With AMSET (on r²SCAN's bands), we obtain for Cu3In3Ga2P2S6 (P-42c) an electron drift mobility in the PV cell of 853.0 cm² V⁻¹ s⁻¹ and a hole mobility in the cell of 36.2 cm² V⁻¹ s⁻¹.
Calculations on Cu4In2GaAlS8 (P-4) (light: 638, lifetime: 1, gap: HSE06, bands: semilocal) with AMSET (on r²SCAN's bands) yield an electron drift mobility in the PV cell of 500.0 cm² V⁻¹ s⁻¹ and a hole mobility in the cell of 21.9 cm² V⁻¹ s⁻¹.
Calculations on AgGa3As2Se2 (P-4m2) with AMSET (on r²SCAN's bands) yield an electron drift mobility in the PV cell of 2313.0 cm² V⁻¹ s⁻¹ and a hole mobility in the cell of 74.4 cm² V⁻¹ s⁻¹.
With AMSET (on r²SCAN's bands), we obtain for LiBa3Sc2GaAs2O5 (I-4m2) (light: sun, lifetime: 1, gap: HSE06, bands: semilocal) an electron drift mobility in the PV cell of 45.0 cm² V⁻¹ s⁻¹ and a hole mobility in the cell of 18.2 cm² V⁻¹ s⁻¹.
Calculations on In2GaTe4Br (C2) (light: sun, lifetime: 1, gap: HSE06, bands: semilocal) with AMSET (on r²SCAN's bands) yield an electron drift mobility in the PV cell of 55.3 cm² V⁻¹ s⁻¹ and a hole mobility in the cell of 12.9 cm² V⁻¹ s⁻¹.
With AMSET (on r²SCAN's bands), we obtain for MgZnGe2As3P (P1) (light: sun, lifetime: 1, gap: HSE06, bands: semilocal) an electron drift mobility in the PV cell of 1316.0 cm² V⁻¹ s⁻¹ and a hole mobility in the cell of 392.4 cm² V⁻¹ s⁻¹.
Calculations on TaOI2Cl (C2/m) (light: lamp, lifetime: 1, gap: HSE06, bands: semilocal) with AMSET (on r²SCAN's bands) yield an electron drift mobility in the PV cell of 1.5 cm² V⁻¹ s⁻¹ and a hole mobility in the cell of 3.4 cm² V⁻¹ s⁻¹.
Calculations on the magnesium zinc selenide MgZn2Se3 (Cc) with AMSET (on r²SCAN's bands) yield an electron drift mobility in the PV cell of 290.6 cm² V⁻¹ s⁻¹ and a hole mobility in the cell of 25.7 cm² V⁻¹ s⁻¹.